First-principles data

[DFT-PBEsol] Ag5In3Sb4 [Pmm2], +3.6% shear strain between [001] and [010] (remark: doubtful): density of states within about 0.4 eV of the Fermi level = 0.378 states/eV per atom
[WC] NbGeC₂ [P3m1, no. 156], in the unit cell of NbSiC₂: density of states within about 0.4 eV of the Fermi level = 0.219 states/eV per atom
[DFT-PBEsol] Mn₃PtZn₄ [Cmmm, no. 65], spins antiparallel between neighbouring (100) planes: density of states within about 0.4 eV of the Fermi level = 0.662 states/eV per atom, largest spin moment on one atom = 2.989 μB, energy relative to the ferromagnetic start = 37.93 meV per Mn atom
[DFT (LDA)] HfTaN [Pm, no. 6]: density of states within about 0.4 eV of the Fermi level = 0.376 states/eV per atom